Simulation summary

formula, system, functional, remark, result
amorphous GaZnO_x (Ga/Zn = 1/1), "O atom (bonded to 1 Ga and 3 Zn; 3.92 Å from the defect) at interstitial H (charge +1; as a hydroxyl; nearest metals Zn at 2.5 Å, Ga at 2.5 Å, Zn at 2.5 Å, Zn at 2.6 Å and Ga at 2.8 Å)", DFT (r2SCAN), "not checked against measurements; a learned potential made the glass; includes a lasting rearrangement of the glass; without the cell's charged background, about 0.2 eV higher per unit of positive charge; with the core hole its sign may differ", initial-state ΔBE(O 1s) vs. the O mean in the defect-free film 0.18 eV; initial-state ΔBE(O 1s) vs. the same atom without the defect 0.10 eV
a Ga dangling bond (backed by three N) near the interface of SiO2 on the polar faces of GaN, "0.7 Å into the GaN from interface 1, the Ga face, (0001), of GaN against SiO2, total charge 0, reaction: among the atoms of Ga-H + HF, a step that breaks Ga-H and F-H and forms Ga-F, Ga-H and H-H", HSE06 + transition-state theory with a kT/h prefactor, one path at one site in one model; a more direct path may be much lower; an end point may not be fully relaxed; the path dips below its start; r2SCAN's zero-point terms may not suit the hybrids; not checked against measurements, "lg(k_f/s⁻¹), ZPE-corrected, at 125 °C 10.6; lg(k_f/s⁻¹), ZPE-corrected, at 400 °C 11.7"
α-gallium nitride, "tin–fluorine defect pair (Sn_Ga–F_i), charge +1, spin 1/2, about C1 symmetry, nucleus: Ga with 4 N at 1.95 to 1.96 Å, 2.68 Å from the atom with the most spin", DD-PBE0 on HSE06 geometries, -, C_Q(⁶⁹Ga) -2.81 MHz; net spin within the atom's Voronoi cell -0.001 electrons
diffusion of the interstitial N in bulk IrAl, -, DFT (r2SCAN), this method missed its lab check, migration barrier E_m 0.48 eV